Compound & Symmetry & System & Method & Remark & Result \\
\hline
InGaZnO4 & P2/m & Re on Ga's site, Ga and Zn ordered in rows, charge +1, spin 3/2, about C1 symmetry, nucleus: In with 6 O at 2.14 to 2.24 Å, 3.64 Å from the atom with the most spin & HSE & - & ¹¹⁵In nuclear quadrupole coupling constant 155 MHz; quadrupole asymmetry parameter 0.81; integrated spin magnetization in the atom's Voronoi volume 0.005 electrons; net s-electron spin within the atom's projector augmented-wave sphere 0.004 electrons; PAW-sphere p spin population of the atom 0.003 electrons; atomic d spin population ρd (PAW sphere) 0.001 electrons \\
cubic In2O3 & - & complex of a vacant In site and N replacing O (Va_In–N_O), charge 0, spin 1, on the In site with 6 O at a mean 2.19 Å, about C1 symmetry, nucleus: In with 5 O at 2.09 to 2.18 Å, 3.47 Å from the atom with the most spin & HSE & - & ¹¹⁵In nuclear quadrupole coupling constant 323 MHz; quadrupole asymmetry parameter 0.16; integrated spin magnetization in the atom's Voronoi volume 0.009 electrons; net s-electron spin within the atom's projector augmented-wave sphere 0.001 electrons; PAW-sphere p spin population of the atom 0.004 electrons; atomic d spin population ρd (PAW sphere) 0.002 electrons \\
baddeleyite-type HfO2 & - & complex of Si replacing Hf and In replacing Hf (Si_Hf–In_Hf), charge 0, spin 1/2, about C1 symmetry, nucleus: In with 6 O at 2.09 to 2.32 Å, part of the defect, 2.95 Å from the atom with the most spin & HSE & a lower, rearranged state exists & ¹¹⁵In nuclear quadrupole coupling constant 277 MHz; quadrupole asymmetry parameter 0.47; integrated spin magnetization in the atom's Voronoi volume 0.002 electrons; atomic d spin population ρd (PAW sphere) 0.001 electrons \\